| formula | space group | system | theory | remark | result |
|---|---|---|---|---|---|
| AgZnCdAlS4 | I-4 | - | PET-OMat-S (machine-learned potential) | - | atomic volume 22.3 Å3/atom |
| CHfNTi | Pmm2 | Ti_Hf (q = 0) (next to 2 C and 4 N), 32-atom host supercell, chemical potentials taken from the elemental phases | HSE06 | doubtful: it includes the strain energy of another functional's geometry | E_form 0.26 eV |